Calculated properties

r2SCAN ΔSCF on r2SCAN+rVV10 geometries gives a surface Ru atom (bonded to 9 Ru, and to C and Ni of the adsorbate; 0.1 Å above the adsorbate-free surface's top heavy atom; one of 2 alike) beside the adsorbed product of the step Ni(CO)4 → Ni(CO)3* + CO* on bare Ru(0001) (coverage 0.99 per nm²) (remark: its lab check passed, but had no case like this; the product may have lower forms) a core-level Ru 3d5/2 binding energy (from the Fermi level, calibrated to one measured line) of 279.92 eV, a core-level Ru 3d5/2 binding-energy shift (relative to the substrate's own line) of -0.08 eV, an initial-state part of the Ru 3d5/2 shift (relative to the substrate's own line) of -0.20 eV and a final-state (screening) part of the Ru 3d5/2 shift (relative to the substrate's own line) of 0.12 eV.
RPBE ΔSCF on r2SCAN+rVV10 geometries predicts that a surface Ru atom (bonded to 6 Al and 4 Ru, and to Zr of the adsorbate; 0.2 Å below the adsorbate-free surface's top heavy atom) beside intact adsorbed ZrCl4 on clean RuAl(110) (areal coverage of 1.00 per square nanometer) (remark: its lab check passed, but had no case like this; its calibration, in a metal, may not carry over) has a core-level Ru 3d5/2 binding energy (from the Fermi level, calibrated to one measured line) of 278.97 eV.